Task: estimate the rSCAN result for LiMnAs (P4/nmm) (+1% biaxial strain in the (100) plane).
Answer: net magnetic moment μ 0.00 Bohr magnetons per atom

Q: What does DFT-LDA give for hexagonal iron selenide (P63/mmc)?
A: The electron spin polarization in an energy window around EF is -38.76 %.

Task: estimate the DFT-LDA result for InIrF6 (R-3).
Answer: frequency of the lowest Γ-point optical mode (negative values denote imaginary frequencies) 141.8 cm-1

Q: What does DFT (PBEsol) give for monoclinic vanadium tetraphosphide (C2/c) (+0.5% biaxial strain in the (100) plane)?
A: The calculated band-gap energy is 0.00 eV.